Computed values

| Crystal | Space group | Method | Result |
|---|---|---|---|
| cubic LaO | #217 | r²SCAN | density of states within about 0.2 eV of the Fermi level 0.687 states/eV per atom |
| tetragonal Zr3NbZn2 | #123 | PBEsol | density 7.438 g/cm³; mean distance to the nearest neighbour 2.883 Å; lattice constant a 3.389 Å; lattice constant c 9.669 Å; mean distance from the Zn site to its 14 nearest neighbours 3.074 Å |
| tetragonal NaCaBN2 | #119 | PET-MAD-S 1.6 (machine-learned potential) | volume 17.7 Å³ per atom |
| orthorhombic Lu2Zn2Al4SiGe | #38 | PET-OMat-S (machine-learned potential) | formation energy -0.28 eV per atom |